| Crystal | Symmetry | Method | Result |
|---|---|---|---|
| WRu2Ir intermetallic | No. 63 | DFT-r2SCAN | formation energy from the elements -0.24 eV atom⁻¹ |
| Pd4Cu3Zn | I4/mmm | DFT-r2SCAN | density of states at the Fermi level 0.23 per eV per atom |
| potassium copper tin fluoride KCu2SnF8 | No. 2 | DFT-r2SCAN | theoretical energy gap including spin-orbit interaction 0.00 eV |
| La5In2Sn intermetallic | No. 140 | DFT-r2SCAN | shear modulus G 20.8 GPa; modulus of elasticity 53.6 GPa; lateral contraction ratio ν 0.29; calculated density 6.53 g cm⁻³; B 39.7 GPa; elastic anisotropy index Aᵁ 1.6 |
| BaCuTe2Se4 | I-42m | r2SCAN+rVV10 | wavelength of the dip in reflectivity 410 nm; reflectance at the local minimum of the reflection spectrum 28 % |
| Zr5Bi2 intermetallic | No. 15 | DFT-r2SCAN | Zr 4d PDOS at E_F (states/eV/Zr atom) 1.08; Bi 6s PDOS at E_F (states/eV/Bi atom) 0.026; Bi 6p PDOS at E_F (states/eV/Bi atom) 0.14 |
| NaTl2 intermetallic | No. 139 | DFT-r2SCAN | EFG tensor eigenvalue V_zz for Na -0.06 ×10²¹ V/m²; η_Q(Na) 0.00; magnitude of the Na quadrupole coupling constant 0.153 MHz; highest ν_NQR(Na) 0.076 MHz; EFG tensor eigenvalue V_zz for Tl -3.95 ×10²¹ V/m²; η_Q(Tl) 0.00 |
| Bi3Cl4GdO4 | No. 25 | r2SCAN+rVV10 | conduction-band density-of-states effective mass 0.35 mₑ; N_c at 300 K 5.2e+18 per cm³; spacing of the two lowest conduction bands in the spin channel of the CBM 0.87 eV; hole effective mass 1.6 mₑ; valence band DOS mass 4.4 mₑ; 300 K effective density of valence-band states N_V 2.3e+20 per cm³ |
| CoPt2 intermetallic | No. 71 | DFT-r2SCAN | Co spin moment magnitude (with SOC) 2.19 μB; Pt spin moment magnitude (with SOC) 0.33 μB; net spin magnetic moment including spin–orbit interaction 2.69 μB per formula unit |
| Sc2Pt2GaGe3 | Cm | DFT-r2SCAN | unscreened Drude ħω_p 3.32 eV; lowest principal unscreened plasma frequency 2.46 eV; lowest plasmon frequency 17.35 eV; solar absorptance at zero transmittance 46 %; visible transmittance T_vis at a film thickness of 10 nm 20 %; hyperbolic window width 0.00 eV |
| Nb2W6Mo3 | C2/m | DFT-r2SCAN | resistivity × MFP, worst axis 12.0 ×10⁻¹⁶ Ω m² |
| Cu3Zn2Si | P63/mmc | DFT-r2SCAN | magnitude of the Zn quadrupole coupling constant 7.81 MHz; highest ν_NQR(Zn) 2.34 MHz; EFG tensor eigenvalue V_zz for Si -4.42 ×10²¹ V/m²; η_Q(Si) 0.00 |
| rubidium protactinium bromide RbPa2Br8 | No. 2 | r2SCAN+rVV10 | net magnetization 0.27 Bohr magnetons per atom |
| chromium nitride CrN | No. 63 | DFT-r2SCAN | energy separation to the next valence band of the same spin 0.00 eV |
| potassium lead manganese chloride K2PbMnCl6 | No. 12 | r2SCAN+U+rVV10 | energy above the ground-state hull 42 meV/atom; calculated density 3.26 g cm⁻³; ΔH_f (incl. SOC) -1.759 eV atom⁻¹ |
| B3C2La2 | No. 65 | DFT-r2SCAN | La 5d PDOS at E_F (states/eV/La atom) 0.64; La 4f PDOS at E_F (states/eV/La atom) 0.082; B 2p PDOS at E_F (states/eV/B atom) 0.18; C 2p PDOS at E_F (states/eV/C atom) 0.16 |